| crystal | space group | case | method | remark | result |
|---|---|---|---|---|---|
| Pa3SbN4 | R-3m | point defect He_i | r2SCAN | - | He–host binding energy for a single guest atom -1.08 eV; partial atomic volume of a single added He atom 1.9 Å³; He-induced change in net cell magnetic moment (one atom added) 0.00 μB |
| Lu2ScSiC | Cmcm | point defect He_i | r2SCAN | in a cell of 40 atoms | He–host binding energy for a single guest atom -1.40 eV; partial atomic volume of a single added He atom 2.0 Å³ |
| Y2TeO6 | P212121 | point defect He_i | r2SCAN | - | He–host binding energy for a single guest atom -0.73 eV; partial atomic volume of a single added He atom 2.6 Å³; He-induced change in net cell magnetic moment (one atom added) 0.00 μB |
| K2SiO3 | Cmce | point defect He_i | r2SCAN | in a cell of 24 atoms | He–host binding energy for a single guest atom -0.41 eV; partial atomic volume of a single added He atom 7.0 Å³ |
| HfV2O7 | C2 | interstitial He | r2SCAN | in a cell of 20 atoms | He–host binding energy for a single guest atom -0.21 eV; partial atomic volume of a single added He atom 3.3 Å³ |
| Sn(CO3)2 | P21/c | interstitial He | r2SCAN | - | He–host binding energy for a single guest atom -0.40 eV; partial atomic volume of a single added He atom 16.7 Å³; He-induced change in net cell magnetic moment (one atom added) 0.00 μB |
| Si5O4N4 | Pmn21 | interstitial He | r2SCAN | - | He–host binding energy for a single guest atom -0.06 eV; partial atomic volume of a single added He atom 0.4 Å³; He-induced change in net cell magnetic moment (one atom added) 0.00 μB |
| Ba2Sc2O5 | P4/mmm | interstitial He | r2SCAN | - | He–host binding energy for a single guest atom -0.40 eV; partial atomic volume of a single added He atom 2.4 Å³; He-induced change in net cell magnetic moment (one atom added) 0.00 μB |
| Lu2MgSiC | Cmcm | interstitial He | r2SCAN | in a cell of 20 atoms | He–host binding energy for a single guest atom -1.30 eV; partial atomic volume of a single added He atom 4.2 Å³ |
| Hf6Pd8Al3Sn3 | P-4m2 | point defect He_i | r2SCAN | - | He–host binding energy for a single guest atom -1.12 eV; partial atomic volume of a single added He atom 3.1 Å³; He-induced change in net cell magnetic moment (one atom added) 0.00 μB |
| CaPdCu4 | F-43m | point defect He_i | r2SCAN | in a cell of 24 atoms | He–host binding energy for a single guest atom -2.53 eV; partial atomic volume of a single added He atom 12.4 Å³ |
| Ti2TaAuC2 | P63/mmc | interstitial He | r2SCAN | - | He–host binding energy for a single guest atom -2.82 eV; partial atomic volume of a single added He atom 6.8 Å³; He-induced change in net cell magnetic moment (one atom added) 0.00 μB |
| Sr2Zr5N8 | Cm | point defect He_i | r2SCAN | in a cell of 30 atoms | He–host binding energy for a single guest atom -0.26 eV; partial atomic volume of a single added He atom 1.5 Å³ |
| Sc2HfIr | Cmcm | point defect He_i | r2SCAN | in a cell of 16 atoms | He–host binding energy for a single guest atom -1.88 eV; partial atomic volume of a single added He atom 7.1 Å³ |
| Na2Pd3Pt3GeSi3 | Cm | point defect He_i | r2SCAN | in a cell of 12 atoms | He–host binding energy for a single guest atom -0.77 eV; partial atomic volume of a single added He atom 2.8 Å³ |
| AlZr6N8 | Fm-3m | interstitial He | r2SCAN | in a cell of 15 atoms | He–host binding energy for a single guest atom -0.66 eV; partial atomic volume of a single added He atom 1.3 Å³ |
| Zr4Zn2N | Fd-3m | point defect He_i | r2SCAN | - | He–host binding energy for a single guest atom -2.53 eV; partial atomic volume of a single added He atom 1.4 Å³; He-induced change in net cell magnetic moment (one atom added) 0.00 μB |
| Sc2HfC2 | P-3m1 | point defect He_i | r2SCAN | - | He–host binding energy for a single guest atom -1.41 eV; partial atomic volume of a single added He atom 4.9 Å³; He-induced change in net cell magnetic moment (one atom added) -1.42 μB |
| Lu6Hf3N10 | C2/m | point defect He_i | r2SCAN | - | He–host binding energy for a single guest atom -0.59 eV; partial atomic volume of a single added He atom 1.5 Å³; He-induced change in net cell magnetic moment (one atom added) 0.00 μB |
| Hf10Ge7 | P-31m | point defect He_i | r2SCAN | in a cell of 17 atoms | He–host binding energy for a single guest atom -2.11 eV; partial atomic volume of a single added He atom 4.6 Å³ |
| Y2(CO3)3 | Amm2 | interstitial He | r2SCAN | in a cell of 14 atoms | He–host binding energy for a single guest atom -0.02 eV; partial atomic volume of a single added He atom 0.5 Å³ |
| NaPd2PtSi2 | Imm2 | point defect He_i | r2SCAN | in a cell of 12 atoms | He–host binding energy for a single guest atom -0.88 eV; partial atomic volume of a single added He atom 3.2 Å³ |
| ScTi8O6 | P2/c | point defect He_i | r2SCAN | - | He–host binding energy for a single guest atom -0.69 eV; partial atomic volume of a single added He atom 2.7 Å³; He-induced change in net cell magnetic moment (one atom added) 0.00 μB |
| CaZr12C8O8 | R-3m | point defect He_i | r2SCAN | - | He–host binding energy for a single guest atom -0.21 eV; partial atomic volume of a single added He atom 3.6 Å³; He-induced change in net cell magnetic moment (one atom added) 0.00 μB |